A self-localized electron in BeGeN2 in Pna21 was studied in r2SCAN (remark: no self-trapped carrier was found), where its self-trapping energy equals 0.00 eV.